DFT (r2SCAN) run on ZrPd2Al5 (I4/mmm), (100) surface, 4.1 Å film finished: mean nearest-neighbour distance = 2.561 Å, slab thickness d between the centres of the outermost atoms = 2.153 Å, minimum interatomic distance = 2.503 Å
DFT (r2SCAN) run on orthorhombic Zr3Ti2N5 (010) (Immm), thickness t = 8.9 Å finished: mean nearest-neighbour distance = 2.140 Å, slab thickness d between the centres of the outermost atoms = 6.928 Å, minimum interatomic distance = 2.023 Å
DFT (r2SCAN) run on tetragonal BaIr2BAs (100) (I4mm), thickness t = 6.0 Å finished: mean nearest-neighbour distance = 2.362 Å, slab thickness d between the centres of the outermost atoms = 4.973 Å, minimum interatomic distance = 1.983 Å
DFT (r2SCAN) run on Bi5Se8 (F-43m), (001) surface, 11.9 Å film finished: mean nearest-neighbour distance = 2.736 Å, slab thickness d between the centres of the outermost atoms = 9.210 Å, minimum interatomic distance = 2.703 Å
DFT (r2SCAN) run on tetragonal NbNi2Al3 (110) (P4/mmm), thickness t = 4.0 Å finished: mean nearest-neighbour distance = 2.464 Å, slab thickness d between the centres of the outermost atoms = 2.236 Å, minimum interatomic distance = 2.408 Å
DFT (r2SCAN) run on hexagonal Be2Zr (11-20) (P6/mmm), thickness t = 9.5 Å finished: mean nearest-neighbour distance = 2.329 Å, slab thickness d between the centres of the outermost atoms = 7.431 Å, minimum interatomic distance = 2.148 Å
DFT-PBEsol run on L10 CoNi (110), thickness t = 8.6 Å finished: mean nearest-neighbour distance = 2.389 Å, slab thickness d between the centres of the outermost atoms = 6.783 Å, minimum interatomic distance = 2.371 Å
DFT-PBEsol run on orthorhombic Co2Pt2Cu (110) (Imm2), thickness t = 6.4 Å finished: mean nearest-neighbour distance = 2.480 Å, slab thickness d between the centres of the outermost atoms = 4.385 Å, minimum interatomic distance = 2.411 Å
DFT-PBEsol run on Co3Pd3Ni (R3m), (11-20) surface, 3.9 Å film finished: mean nearest-neighbour distance = 2.394 Å, slab thickness d between the centres of the outermost atoms = 2.734 Å, minimum interatomic distance = 2.181 Å
DFT (r2SCAN) run on BaPt2Zn2 (I4/mmm), (100) surface, 10.8 Å film finished: mean nearest-neighbour distance = 2.692 Å, slab thickness d between the centres of the outermost atoms = 8.618 Å, minimum interatomic distance = 2.506 Å
DFT (r2SCAN) run on cubic VGe (001) (P213), thickness t = 9.6 Å finished: mean nearest-neighbour distance = 2.459 Å, slab thickness d between the centres of the outermost atoms = 8.188 Å, minimum interatomic distance = 2.369 Å
DFT-PBEsol run on MgScAu2, (110) film, about 9 Å thick, with Zn for the outermost Au finished: mean nearest-neighbour distance = 2.794 Å, z_max − z_min of the atomic positions = 7.080 Å, distance from a substituted site to the nearest host atom in the film = 2.789 Å
DFT (r2SCAN) run on cubic ZrAuZn2 (110) (F-43m), thickness t = 11.4 Å finished: mean nearest-neighbour distance = 2.707 Å, slab thickness d between the centres of the outermost atoms = 10.25 Å, minimum interatomic distance = 2.644 Å
DFT (r2SCAN) run on orthorhombic TaRh2 (010) (Cmcm), thickness t = 11.9 Å finished: mean nearest-neighbour distance = 2.659 Å, slab thickness d between the centres of the outermost atoms = 10.06 Å, minimum interatomic distance = 2.586 Å
hybrid DFT (HSE06) run on Mg2Sn2GeO8 (C2/m), (100) surface, 5.0 Å film finished: mean nearest-neighbour distance = 1.918 Å, slab thickness d between the centres of the outermost atoms = 4.066 Å, minimum interatomic distance = 1.874 Å
DFT (r2SCAN) run on CaAuBi (F-43m), (110) surface, 4.8 Å film finished: mean nearest-neighbour distance = 2.839 Å, slab thickness d between the centres of the outermost atoms = 2.541 Å, minimum interatomic distance = 2.800 Å
DFT (r2SCAN) run on Mg5Rh6Bi (Cmmm), (010) surface, 19.8 Å film finished: mean nearest-neighbour distance = 2.673 Å, slab thickness d between the centres of the outermost atoms = 18.04 Å, minimum interatomic distance = 2.621 Å
DFT (r2SCAN) run on tetragonal V4Al3 (100) (I4/mmm), thickness t = 7.8 Å finished: mean nearest-neighbour distance = 2.522 Å, slab thickness d between the centres of the outermost atoms = 6.206 Å, minimum interatomic distance = 2.382 Å
DFT (r2SCAN) run on rhombohedral CoCu (11-20) (R-3m), thickness t = 5.0 Å finished: mean nearest-neighbour distance = 2.369 Å, slab thickness d between the centres of the outermost atoms = 3.623 Å, minimum interatomic distance = 2.320 Å
DFT (r2SCAN) run on tetragonal Ti3Zn2Ga (110) (P4/mmm), thickness t = 5.9 Å finished: mean nearest-neighbour distance = 2.717 Å, slab thickness d between the centres of the outermost atoms = 4.261 Å, minimum interatomic distance = 2.701 Å
DFT (r2SCAN) run on rhombohedral CaPdAgZn (11-20) (R3m), thickness t = 8.8 Å finished: mean nearest-neighbour distance = 2.667 Å, slab thickness d between the centres of the outermost atoms = 6.739 Å, minimum interatomic distance = 2.491 Å
DFT (r2SCAN) run on monoclinic V4Rh (001) (C2/m), thickness t = 7.9 Å finished: mean nearest-neighbour distance = 2.450 Å, slab thickness d between the centres of the outermost atoms = 6.902 Å, minimum interatomic distance = 2.374 Å
DFT-PBEsol run on V7Co6, film, in (10-11) orientation,, ~8 Å thick, outermost Co replaced by Ni (remark: doubtful: the cells may differ in a second way, such as a distortion that only some of them made, so their differences needn't come from the stated change) finished: mean nearest-neighbour distance = 2.342 Å, z_max − z_min of the atomic positions = 7.341 Å, distance from a substituted site to the nearest host atom in the film = 2.375 Å
DFT (r2SCAN) run on tetragonal Zr2AuAg (110) (P4/mmm), thickness t = 6.5 Å finished: mean nearest-neighbour distance = 2.898 Å, slab thickness d between the centres of the outermost atoms = 4.243 Å, minimum interatomic distance = 2.870 Å
DFT (r2SCAN) run on rhombohedral ScZr2Rh4Zn (11-20) (R-3m), thickness t = 4.5 Å finished: mean nearest-neighbour distance = 2.585 Å, slab thickness d between the centres of the outermost atoms = 2.530 Å, minimum interatomic distance = 2.509 Å
r2SCAN+D3(BJ) run on orthorhombic CaSn2S5 (Pmmn), two-dimensional (2D) nanosheet, 3 monolayers finished: mean nearest-neighbour distance = 2.427 Å, z_max − z_min of the atomic positions = 23.94 Å, mean interlayer distance = 8.721 Å
DFT (r2SCAN) run on tetragonal CuAl6 (101) (I4/mmm), thickness t = 8.4 Å finished: mean nearest-neighbour distance = 2.637 Å, slab thickness d between the centres of the outermost atoms = 7.705 Å, minimum interatomic distance = 2.486 Å
DFT (r2SCAN) run on rhombohedral Ba2AuCu (11-20) (R3m), thickness t = 4.5 Å finished: mean nearest-neighbour distance = 2.877 Å, slab thickness d between the centres of the outermost atoms = 2.251 Å, minimum interatomic distance = 2.555 Å
DFT (r2SCAN) run on tetragonal Ca2ZnN2 (100) (I4/mmm), thickness t = 5.3 Å finished: mean nearest-neighbour distance = 2.011 Å, slab thickness d between the centres of the outermost atoms = 3.869 Å, minimum interatomic distance = 1.823 Å
DFT (r2SCAN) run on tetragonal YCoSi (100) (P4/nmm), thickness t = 3.9 Å finished: mean nearest-neighbour distance = 2.341 Å, slab thickness d between the centres of the outermost atoms = 1.996 Å, minimum interatomic distance = 2.232 Å
hybrid DFT (HSE06) run on monoclinic CdSiPAs (010) (Cc), thickness t = 8.1 Å finished: mean nearest-neighbour distance = 2.351 Å, slab thickness d between the centres of the outermost atoms = 7.221 Å, minimum interatomic distance = 2.230 Å
hybrid DFT (HSE06) run on monoclinic Pb3CdSeTe3 (010) (Cm), thickness t = 8.8 Å finished: mean nearest-neighbour distance = 2.869 Å, slab thickness d between the centres of the outermost atoms = 7.573 Å, minimum interatomic distance = 2.683 Å